[DFT-r2SCAN] Li2Pd (P6/mmm) (remark: not checked against measurements; the lattice has imaginary phonons at 295 K in one or more functionals): share of the projected density of states at the Fermi level (Li s orbitals) = 48 %, share of the projected density of states at the Fermi level (Li p orbitals) = 6 %, share of the projected density of states at the Fermi level (Pd s orbitals) = 17 %, share of the projected density of states at the Fermi level (Pd p orbitals) = 5 %, share of the projected density of states at the Fermi level (Pd d orbitals) = 25 %
[DFT-r2SCAN] RuSb (Pnma) (remark: not checked against measurements): share of the projected density of states at the Fermi level (Ru s orbitals) = 1 %, share of the projected density of states at the Fermi level (Ru p orbitals) = 2 %, share of the projected density of states at the Fermi level (Ru d orbitals) = 80 %, share of the projected density of states at the Fermi level (Sb s orbitals) = 2 %, share of the projected density of states at the Fermi level (Sb p orbitals) = 14 %, share of the projected density of states at the Fermi level (Sb d orbitals) = 1 %
[DFT-r2SCAN] LaPd (Cmcm) (remark: not checked against measurements): share of the projected density of states at the Fermi level (Pd d orbitals) = 8 %
[DFT-r2SCAN] D022 niobium trialuminide, D0_22 structure (remark: not checked against measurements): share of the projected density of states at the Fermi level (Al p orbitals) = 10 %, share of the projected density of states at the Fermi level (Al d orbitals) = 4 %, share of the projected density of states at the Fermi level (Nb d orbitals) = 84 %
[DFT-r2SCAN] MgAg2Cd (Fm-3m) (remark: not checked against measurements): share of the projected density of states at the Fermi level (Mg s orbitals) = 9 %, share of the projected density of states at the Fermi level (Mg p orbitals) = 11 %, share of the projected density of states at the Fermi level (Ag s orbitals) = 20 %, share of the projected density of states at the Fermi level (Ag p orbitals) = 28 %, share of the projected density of states at the Fermi level (Ag d orbitals) = 7 %, share of the projected density of states at the Fermi level (Cd s orbitals) = 9 %
[DFT-r2SCAN] YPd (Cmcm) (remark: not checked against measurements): share of the projected density of states at the Fermi level (Y s orbitals) = 11 %, share of the projected density of states at the Fermi level (Y p orbitals) = 4 %, share of the projected density of states at the Fermi level (Y d orbitals) = 63 %, share of the projected density of states at the Fermi level (Pd s orbitals) = 5 %, share of the projected density of states at the Fermi level (Pd p orbitals) = 7 %, share of the projected density of states at the Fermi level (Pd d orbitals) = 10 %
[DFT-r2SCAN] CaNi2Ge2 (I4/mmm) (remark: not checked against measurements): share of the projected density of states at the Fermi level (Ca s orbitals) = 1 %, share of the projected density of states at the Fermi level (Ca p orbitals) = 1 %, share of the projected density of states at the Fermi level (Ca d orbitals) = 5 %, share of the projected density of states at the Fermi level (Ni s orbitals) = 3 %, share of the projected density of states at the Fermi level (Ni p orbitals) = 3 %, share of the projected density of states at the Fermi level (Ni d orbitals) = 50 %
[DFT-r2SCAN] AlB2-type tantalum diboride (P6/mmm) (remark: not checked against measurements): share of the projected density of states at the Fermi level (Ta p orbitals) = 1 %, share of the projected density of states at the Fermi level (Ta d orbitals) = 69 %, share of the projected density of states at the Fermi level (B s orbitals) = 2 %, share of the projected density of states at the Fermi level (B p orbitals) = 28 %
[DFT-r2SCAN] ScCo2Si2 (I4/mmm) (remark: not checked against measurements): share of the projected density of states at the Fermi level (Si s orbitals) = 2 %, share of the projected density of states at the Fermi level (Si p orbitals) = 16 %, share of the projected density of states at the Fermi level (Si d orbitals) = 2 %
[DFT-r2SCAN] 9R lithium (remark: not checked against measurements): share of the projected density of states at the Fermi level (Li s orbitals) = 70 %, share of the projected density of states at the Fermi level (Li p orbitals) = 30 %
[DFT-r2SCAN] L21 Pd2HfAl (remark: not checked against measurements; the lattice has imaginary phonons at 295 K in one or more functionals): share of the projected density of states at the Fermi level (Pd p orbitals) = 2 %, share of the projected density of states at the Fermi level (Pd d orbitals) = 33 %
[DFT-r2SCAN] ZrNiAl-type HfRuP (remark: not checked against measurements; the lattice has imaginary phonons at 295 K in one or more functionals): share of the projected density of states at the Fermi level (P s orbitals) = 1 %, share of the projected density of states at the Fermi level (P p orbitals) = 9 %, share of the projected density of states at the Fermi level (P d orbitals) = 1 %
[DFT-r2SCAN] Li2PtIn (F-43m) (remark: not checked against measurements): share of the projected density of states at the Fermi level (Li s orbitals) = 6 %, share of the projected density of states at the Fermi level (Li p orbitals) = 4 %, share of the projected density of states at the Fermi level (Pt s orbitals) = 4 %, share of the projected density of states at the Fermi level (Pt p orbitals) = 4 %, share of the projected density of states at the Fermi level (Pt d orbitals) = 22 %, share of the projected density of states at the Fermi level (In s orbitals) = 5 %
[DFT-r2SCAN] half-Heusler MgNiSb (remark: not checked against measurements): share of the projected density of states at the Fermi level (Mg s orbitals) = 1 %, share of the projected density of states at the Fermi level (Mg p orbitals) = 4 %, share of the projected density of states at the Fermi level (Ni s orbitals) = 2 %, share of the projected density of states at the Fermi level (Ni p orbitals) = 8 %, share of the projected density of states at the Fermi level (Ni d orbitals) = 41 %, share of the projected density of states at the Fermi level (Sb s orbitals) = 2 %
[DFT-r2SCAN] LiPt7 (Fm-3m) (remark: not checked against measurements): share of the projected density of states at the Fermi level (Li s orbitals) = 1 %, share of the projected density of states at the Fermi level (Pt s orbitals) = 3 %, share of the projected density of states at the Fermi level (Pt p orbitals) = 1 %, share of the projected density of states at the Fermi level (Pt d orbitals) = 95 %
[DFT-r2SCAN] ScNi2Si2 (I4/mmm) (remark: not checked against measurements): share of the projected density of states at the Fermi level (Sc s orbitals) = 1 %, share of the projected density of states at the Fermi level (Sc d orbitals) = 26 %, share of the projected density of states at the Fermi level (Si s orbitals) = 2 %, share of the projected density of states at the Fermi level (Si p orbitals) = 20 %, share of the projected density of states at the Fermi level (Si d orbitals) = 1 %, share of the projected density of states at the Fermi level (Ni s orbitals) = 2 %
[DFT-r2SCAN] Ca2Pd3Ge (R-3m) (remark: not checked against measurements): share of the projected density of states at the Fermi level (Ca s orbitals) = 12 %, share of the projected density of states at the Fermi level (Ca p orbitals) = 3 %, share of the projected density of states at the Fermi level (Ca d orbitals) = 9 %, share of the projected density of states at the Fermi level (Pd s orbitals) = 19 %, share of the projected density of states at the Fermi level (Pd p orbitals) = 8 %, share of the projected density of states at the Fermi level (Pd d orbitals) = 28 %
[DFT-r2SCAN] α-diplatinum silicide (remark: not checked against measurements): share of the projected density of states at the Fermi level (Si s orbitals) = 5 %, share of the projected density of states at the Fermi level (Si p orbitals) = 28 %, share of the projected density of states at the Fermi level (Si d orbitals) = 1 %, share of the projected density of states at the Fermi level (Pt s orbitals) = 10 %, share of the projected density of states at the Fermi level (Pt p orbitals) = 6 %, share of the projected density of states at the Fermi level (Pt d orbitals) = 50 %
[DFT-r2SCAN] LiNi2Si (Fm-3m) (remark: not checked against measurements): share of the projected density of states at the Fermi level (Si p orbitals) = 20 %
[DFT-r2SCAN] Ru2NbAl (Fm-3m) (remark: not checked against measurements; it has a gap in HSE06, so may be no metal): share of the projected density of states at the Fermi level (Al p orbitals) = 11 %, share of the projected density of states at the Fermi level (Al d orbitals) = 1 %, share of the projected density of states at the Fermi level (Nb p orbitals) = 1 %, share of the projected density of states at the Fermi level (Nb d orbitals) = 45 %, share of the projected density of states at the Fermi level (Ru p orbitals) = 5 %, share of the projected density of states at the Fermi level (Ru d orbitals) = 36 %
[DFT-r2SCAN] titanium tin carbide MAX phase (P6_3/mmc) (remark: not checked against measurements): share of the projected density of states at the Fermi level (C p orbitals) = 3 %
[DFT-r2SCAN] YNi4Si (Cmmm), a < b setting (remark: not checked against measurements): share of the projected density of states at the Fermi level (Y s orbitals) = 2 %, share of the projected density of states at the Fermi level (Y p orbitals) = 1 %, share of the projected density of states at the Fermi level (Y d orbitals) = 12 %, share of the projected density of states at the Fermi level (Ni s orbitals) = 7 %, share of the projected density of states at the Fermi level (Ni p orbitals) = 5 %, share of the projected density of states at the Fermi level (Ni d orbitals) = 61 %
[DFT-r2SCAN] B2 ScRu (remark: not checked against measurements): share of the projected density of states at the Fermi level (Sc s orbitals) = 9 %, share of the projected density of states at the Fermi level (Sc p orbitals) = 2 %, share of the projected density of states at the Fermi level (Sc d orbitals) = 27 %, share of the projected density of states at the Fermi level (Ru s orbitals) = 4 %, share of the projected density of states at the Fermi level (Ru p orbitals) = 4 %, share of the projected density of states at the Fermi level (Ru d orbitals) = 53 %